Simulation summary

compound, case, method, eQV_zz/h (⁶⁷Zn) [MHz], atomic spin population (Voronoi partitioning) [electrons]
zinc(II) oxide (ZnO), "platinum dopant on a zinc site (PtZn), charge +1, spin 1/2, about Cs symmetry, nucleus: Zn with 4 O at 1.95 to 2.03 Å, 3.07 Å from the atom with the most spin", r2SCAN on HSE06 geometries, 18.6, 0.001